Computed values

formula	case	method	remark	net s spin on the atom (in its PAW sphere) [electrons]	net p spin on the atom (in its PAW sphere) [electrons]	net d spin on the atom (in its PAW sphere) [electrons]
low-density amorphous structure of InGaZnO4 at 4.75 grams per cubic centimetre	In atom (neighbours O at 2.06, 2.11, 2.13, 2.13 and 2.15 Å; nearest metal Ga at 3.10 Å; 2.54 Å from the defect) at an O vacancy (charge +1; the missing O was bonded to 3 In and 1 Ga; nearest metals In at 2.0 Å, In at 2.3 Å, In at 2.5 Å, Ga at 2.7 Å and Zn at 3.5 Å)	DFT-r2SCAN	a learned potential made the glass; this form is never the stable one in HSE06	0.002	0.000	0.001